r2SCAN gives substitutional Ga on the Ge site at the 90° Shockley partial dislocation in germanium (space group Fd$\bar{3}$m, cubic) (Burgers vector 1/6⟨112⟩, line along ⟨110⟩, glide plane (111), core structure: glide set, with the single-period reconstruction, one defect per 16.1 Å of line) (remark: this method missed its lab check in Si) a binding energy to the dislocation (positive if they attract, Fermi level 0.02 eV above the valence band) of 0.22 eV and a binding energy to the dislocation (positive if they attract, Fermi level 0.25 eV above the valence band) of 0.22 eV.

dielectric-dependent r²SCAN hybrid on r²SCAN geometries predicts that Be on In's site at the In core of the perfect 60° dislocation in InP (space group F-43m) (Burgers vector 1/2⟨110⟩, line along ⟨110⟩, glide plane (111), core structure: glide set, with a 5/7 ring and a single period, one defect per 16.7 Å of line) (remark: the same calculation in r2SCAN missed its lab check in Si; includes the potential of a charged line, which depends on the cell) has a binding energy to the dislocation (positive if they attract, charge -1) of 0.53 eV.